With r2SCAN-D4/SMD//B3LYP-D4 with no outer waters, we obtain for the aqueous conversion of [Pb(C2HO4)(H2O)2]⁺ (distorted seesaw, singlet, ligand bound by 2 carboxyl O, protonated at carboxyl O) to [Pb(C2HO4)(H2O)4]⁺ (square pyramidal, singlet, ligand bound by 1 carboxyl O, protonated at carboxyl O) (balanced by liquid water; ligand, in any protonation state: oxalate) (remark: not checked against measurements) a standard Gibbs energy difference (products − reactants) at 25 °C of 11.8 kJ/mol. Calculations on the aqueous conversion of [VO(H3SiO4)2(H2O)3]⁺ (distorted octahedral, singlet, ligand bound by 2 O, protonated at O ×6) to [VO(H3SiO4)2(H2O)2]⁺ (square pyramidal, singlet, ligand bound by 2 O, protonated at O ×6) (balanced by liquid water; ligand, in any protonation state: silicate) with PBE0-D3(BJ)/SMD//B3LYP-D4 with no outer waters (remark: not checked against measurements) yield a standard Gibbs energy difference (products − reactants) at 25 °C of 7.9 kJ/mol. Calculations on the aqueous conversion of [Hf(C6H6NO6)(OH)(H2O)3] (dodecahedral, singlet, ligand bound by 1 amine N and 3 carboxyl O) to [Hf(C6H6NO6)(OH)(H2O)] (octahedral, singlet, ligand bound by 1 amine N and 3 carboxyl O) (balanced by liquid water; ligand, in any protonation state: nitrilotriacetate) with PBE0-D3(BJ)/SMD//B3LYP-D4 with no outer waters (remark: not checked against measurements) yield a standard Gibbs energy difference (products − reactants) at 25 °C of 5.9 kJ/mol. Calculations on the aqueous conversion of [VO(HPO4)(H2O)4] (distorted octahedral, doublet, ligand bound by 1 phosphoryl O, protonated at phosphoryl O) to [VO(HPO4)(H2O)2] (square pyramidal, doublet, ligand bound by 2 phosphoryl O, protonated at phosphoryl O) (balanced by liquid water; ligand, in any protonation state: phosphate) with ωB97M-V/SMD//B3LYP-D4 with no outer waters (remark: not checked against measurements) yield a standard Gibbs energy difference (products − reactants) at 25 °C of -5.8 kJ/mol. With r2SCAN-D4/SMD//B3LYP-D4 with no outer waters, we obtain for the aqueous conversion of [Sr(NH2OH)(OH)(H2O)6]⁺ (dodecahedral, singlet, ligand bound by 1 amine N, protonated at O on N) to [Sr(NH2O)(H2O)7]⁺ (dodecahedral, singlet, ligand bound by 1 O on N) (balanced by liquid water; ligand, in any protonation state: hydroxylamine) (remark: not checked against measurements) a standard Gibbs energy difference (products − reactants) at 25 °C of 6.0 kJ/mol. With ωB97M-V/SMD//B3LYP-D4 with no outer waters, we obtain for the aqueous conversion of [Sn(C6H5O2)(H2O)2]⁺ (distorted seesaw, singlet, ligand bound by 1 phenolic O and 1 phenolic OH, protonated at coordinated phenolic O) to [Sn(C6H5O2)(H2O)]⁺ (trigonal pyramidal, singlet, ligand bound by 1 phenolic O and 1 phenolic OH, protonated at coordinated phenolic O) (balanced by liquid water; ligand, in any protonation state: catecholate) (remark: not checked against measurements) a standard Gibbs energy difference (products − reactants) at 25 °C of 11.6 kJ/mol. Calculations on the aqueous conversion of [Pb(C3H2O4)(OH)(H2O)4]⁻ (pentagonal pyramidal, singlet, ligand bound by 1 carboxyl O) to [Pb(C3H2O4)(OH)(H2O)]⁻ (seesaw, singlet, ligand bound by 2 carboxyl O) (balanced by liquid water; ligand, in any protonation state: malonate) with ωB97M-V/SMD//B3LYP-D4 with 12 explicit outer waters and a learned potential's vibrations (remark: not checked against measurements; unsure by about 10 kJ/mol) yield a standard Gibbs energy difference (products − reactants) at 25 °C of 2.0 kJ/mol. With LC-ωPBE-D3(BJ)/SMD//B3LYP-D4 with no outer waters, we obtain for the aqueous conversion of [Fe(C10H12N2O8)]²⁻ (distorted octahedral, quintet, ligand bound by 2 amine N and 4 carboxyl O) to [Fe(C10H12N2O8)(H2O)]²⁻ (octahedral, quintet, ligand bound by 2 amine N and 3 carboxyl O) (balanced by liquid water; ligand, in any protonation state: ethylenediaminetetraacetate) (remark: not checked against measurements) a standard Gibbs energy difference (products − reactants) at 25 °C of 23.5 kJ/mol. With LC-ωPBE-D3(BJ)/SMD//B3LYP-D4 with no outer waters, we obtain for the aqueous conversion of [Fe(NH2OH)2(H2O)4]²⁺ (octahedral, quintet, ligand bound by 1 O on N and 1 amine N, protonated at O on N and amine N) to [Fe(NH2OH)2(H2O)3]²⁺ (trigonal bipyramidal, quintet, ligand bound by 2 O on N, protonated at amine N ×2) (balanced by liquid water; ligand, in any protonation state: hydroxylamine) (remark: not checked against measurements) a standard Gibbs energy difference (products − reactants) at 25 °C of 17.3 kJ/mol. Calculations on the aqueous conversion of [TaO(C2H3O2)2(OH)2(H2O)]⁻ (distorted octahedral, singlet, ligand bound by 2 carboxyl O) to [Ta(C2H3O2)2(OH)4]⁻ (octahedral, singlet, ligand bound by 2 carboxyl O) (balanced by liquid water; ligand, in any protonation state: acetate) with r2SCAN-D4/SMD//B3LYP-D4 with no outer waters (remark: not checked against measurements) yield a standard Gibbs energy difference (products − reactants) at 25 °C of -1.7 kJ/mol. With LC-ωPBE-D3(BJ)/SMD//B3LYP-D4 with no outer waters, we obtain for the aqueous conversion of [ReO3(C6H5O2)(H2O)] (distorted octahedral, singlet, ligand bound by 1 phenolic O and 1 phenolic OH, protonated at coordinated phenolic O) to [ReO3(C6H5O2)] (trigonal bipyramidal, singlet, ligand bound by 1 phenolic O and 1 phenolic OH, protonated at coordinated phenolic O) (balanced by liquid water; ligand, in any protonation state: catecholate) (remark: not checked against measurements) a standard Gibbs energy difference (products − reactants) at 25 °C of -8.2 kJ/mol. With LC-ωPBE-D3(BJ)/SMD//B3LYP-D4 with no outer waters, we obtain for the aqueous conversion of [TaO(C5H7O2)2(OH)] (distorted octahedral, singlet, ligand bound by 4 carbonyl O) to [Ta(C5H7O2)2(OH)3] (capped octahedral, singlet, ligand bound by 4 carbonyl O) (balanced by liquid water; ligand, in any protonation state: acetylacetonate) (remark: not checked against measurements) a standard Gibbs energy difference (products − reactants) at 25 °C of 25.5 kJ/mol.